Calculated properties

- rock-salt NbC in Fm-3m: r2SCAN unit-cell parameter a 13.45 angstrom [measured: a = 4.47 Å (face centered cubic)]
- CsK2I3 in I4/mmm: r2SCAN unit-cell parameter a 5.234 angstrom, cell length c 21.97 angstrom, mass density 3.267 g/cm³, ⟨d<sub>NN</sub>⟩ 3.568 angstrom, mean bond length at the I site for 6-fold coordination 3.688 angstrom
- CoMn<sub>2</sub>B<sub>2</sub> in Cmmm, #65, Ni<sub>Mn</sub>, doped with 12.5% nickel: PBEsol unit-cell parameter a 2.912 angstrom, b lattice parameter 10.35 angstrom, cell length c 2.851 angstrom, mean dopant–neighbour distance over the 6 closest atoms 2.120 angstrom, relative change in mean atomic volume -0.209 %
- GaHg<sub>2</sub>AgTe<sub>4</sub> in I-42m, #121, Sb<sub>Te</sub>, 1/16 substitution: r2SCAN unit-cell parameter a 6.424 angstrom, cell length c 12.76 angstrom, mean dopant–neighbour distance over the 4 closest atoms 2.698 angstrom, relative change in mean atomic volume -0.377 %
- Pd<sub>5</sub>Mg in R32, #155: r2SCAN unit-cell parameter a 4.806 angstrom, cell length c 13.64 angstrom
- manganese disulphide, P<sub>S</sub> in a sheet, 1/24 substitution: r2SCAN unit-cell parameter a 3.349 angstrom, out-of-plane distance between the outermost atoms 2.722 angstrom, mean dopant–neighbour distance over the 3 closest atoms 2.361 angstrom, areal strain based on area per atom -0.911 %
- Hg<sub>4</sub>Cd<sub>2</sub>S<sub>3</sub>Se<sub>3</sub> in Cm, #8, As<sub>Se</sub> (site 1 of 3), doped with 8.33% arsenic: r2SCAN unit-cell parameter a 18.62 angstrom, b lattice parameter 4.259 angstrom, cell length c 8.534 angstrom, mean dopant–neighbour distance over the 4 closest atoms 2.543 angstrom, relative change in mean atomic volume -0.236 %
- Al<sub>2</sub>Fe<sub>2</sub>La<sub>2</sub>C in C2/m, #12: r2SCAN unit-cell parameter a 11.33 angstrom, b lattice parameter 4.174 angstrom, cell length c 7.455 angstrom, mass density 5.669 g/cm³, ⟨d<sub>NN</sub>⟩ 2.228 angstrom, conventional unit cell angle β 130.8 degrees